Within LDA, SrLaPd₆Au₄ [Immm] (remark: doubtful: it includes the strain energy of another functional's geometry) is found to have a formation energy referenced to the P6/mmm phases of SrPd₃Au₂ and LaPd₃Au₂ of -5.894 meV/atom.